First-principles data

r2SCAN on r2SCAN+rVV10 geometries gives an O-site vacancy at the (010)-plane 180° domain wall in Pca2₁ orthorhombic HfO2 (tetragonal mode in phase across the wall, in-register polar layers, 0 charge state, defect position (0.25, 0.75, 0.25) in nonpolar parent cell units, O site of coordination number 3, one defect every 53 Å² of wall, non-crossing wall motion (O within its cation tetrahedron)) (remark: not checked against measurements) an easier-direction activation barrier for a domain-wall step across the defect of 0.131 eV, an E_a for the wall step through the defect, harder direction of 0.131 eV, an overall migration barrier of the domain wall past the defect in the easier direction of 0.352 eV, an overall migration barrier of the domain wall past the defect in the harder direction of 0.352 eV and a pristine-wall migration barrier for the same area of wall of 0.282 eV.